{"formula": "CaF2-type CoSi2", "case": "Zn in an interstitial position", "xc": "r²SCAN", "remark": "with one Co atom pushed out of its site", "single-Zn insertion potential [V]": -0.81, "effective volume of one added zinc atom [Å³]": 11.8}
{"formula": "hexagonal GdInO3", "case": "Zn in an interstitial position", "xc": "r²SCAN", "single-Zn insertion potential [V]": -1.53, "effective volume of one added zinc atom [Å³]": 18.2, "ΔM_tot of the cell on adding one Zn atom [μ_B]": 0.00}
{"formula": "Fe5AlSi4", "sg": "P4/mmm, tetragonal", "case": "Zn in an interstitial position", "xc": "r²SCAN", "single-Zn insertion potential [V]": -3.46, "effective volume of one added zinc atom [Å³]": 25.1, "ΔM_tot of the cell on adding one Zn atom [μ_B]": 1.02}
{"formula": "WCo7", "sg": "P-6m2, hexagonal", "case": "Zn in an interstitial position", "xc": "r²SCAN", "remark": "with one Co atom pushed out of its site", "single-Zn insertion potential [V]": -1.47, "effective volume of one added zinc atom [Å³]": 26.4}
{"formula": "Lu2Ge2O7", "sg": "C2/m, monoclinic", "case": "Zn in an interstitial position", "xc": "r²SCAN", "single-Zn insertion potential [V]": -1.20, "effective volume of one added zinc atom [Å³]": 9.5, "ΔM_tot of the cell on adding one Zn atom [μ_B]": 0.00}
{"formula": "Ni13Pd2", "sg": "P-1", "case": "interstitial Zn", "xc": "r²SCAN", "remark": "with one Ni atom pushed out of its site", "single-Zn insertion potential [V]": -0.21, "effective volume of one added zinc atom [Å³]": 13.9}
{"formula": "Nb3SiC", "sg": "Cmcm, orthorhombic", "case": "Zn in an interstitial position", "xc": "r²SCAN", "remark": "with one C atom pushed out of its site", "single-Zn insertion potential [V]": -2.61, "effective volume of one added zinc atom [Å³]": 18.9}
{"formula": "LaPd2Al10", "sg": "Fmmm, orthorhombic", "case": "Zn in an interstitial position", "xc": "r²SCAN", "remark": "with one Pd atom pushed out of its site", "single-Zn insertion potential [V]": -0.64, "effective volume of one added zinc atom [Å³]": 19.5}
{"formula": "Ga2SiTe", "sg": "I-42d", "case": "interstitial Zn", "xc": "r2SCAN+rVV10", "remark": "with one Ga atom pushed out of its site", "single-Zn insertion potential [V]": -0.84, "effective volume of one added zinc atom [Å³]": 15.2}
{"formula": "Pd5Si", "sg": "C2/m, monoclinic", "case": "Zn in an interstitial position", "xc": "r²SCAN", "single-Zn insertion potential [V]": -0.01, "effective volume of one added zinc atom [Å³]": 32.8, "ΔM_tot of the cell on adding one Zn atom [μ_B]": 0.00}
{"formula": "ThFeAsN", "sg": "P4/nmm", "case": "interstitial Zn", "xc": "r²SCAN", "single-Zn insertion potential [V]": -1.34, "effective volume of one added zinc atom [Å³]": 23.1, "ΔM_tot of the cell on adding one Zn atom [μ_B]": 0.00}
{"formula": "Ni7B3", "sg": "P6_3mc, hexagonal", "case": "Zn in an interstitial position", "xc": "r²SCAN", "remark": "with one B atom pushed out of its site", "single-Zn insertion potential [V]": -1.10, "effective volume of one added zinc atom [Å³]": 16.2}
{"formula": "Al3O3N", "sg": "R-3m, rhombohedral", "case": "Zn in an interstitial position", "xc": "r²SCAN", "single-Zn insertion potential [V]": -4.30, "effective volume of one added zinc atom [Å³]": 21.4, "ΔM_tot of the cell on adding one Zn atom [μ_B]": 0.00}
{"formula": "NdPdP", "sg": "P63/mmc", "case": "interstitial Zn", "xc": "r²SCAN", "remark": "4f moments left out", "single-Zn insertion potential [V]": -0.96, "effective volume of one added zinc atom [Å³]": 17.4, "ΔM_tot of the cell on adding one Zn atom [μ_B]": 0.00}
{"formula": "Nb3B2", "sg": "P4/mbm, tetragonal", "case": "Zn in an interstitial position", "xc": "r²SCAN", "remark": "with one B atom pushed out of its site", "single-Zn insertion potential [V]": -2.38, "effective volume of one added zinc atom [Å³]": 18.7}
{"formula": "PtSi64", "sg": "R-3m, rhombohedral", "case": "Zn in an interstitial position", "xc": "r²SCAN", "single-Zn insertion potential [V]": -1.05, "effective volume of one added zinc atom [Å³]": 10.0, "ΔM_tot of the cell on adding one Zn atom [μ_B]": 0.00}